- ordered ZnGa0.5In0.5 [Pmma]: optB88-vdW (remark: doubtful: it includes the strain energy of another functional's geometry) E_form 0.10 eV per atom
- CuCoAl [P-62m]: SevenNet-l3i5 (machine-learned potential) Voigt–Reuss–Hill shear modulus 38.14 GPa, E_Hill 104.8 GPa, c11 214.1 GPa, c12 121.3 GPa, c13 93.54 GPa, c33 211.7 GPa
- Y3PSb2 [P-3m1]: DFT (PBEsol) near-Fermi-level density of states (DOS, window half-width ≈ 0.2 eV) 0.186 states/eV per atom, Voigt–Reuss–Hill shear modulus 42.30 GPa, E_Hill 106.5 GPa, c11 122.4 GPa, c12 38.78 GPa, c13 56.36 GPa
- MoRh2Al5 [Cm]: r2SCAN meta-GGA average of the 14 shortest interatomic distances from the Mo site 2.850 Å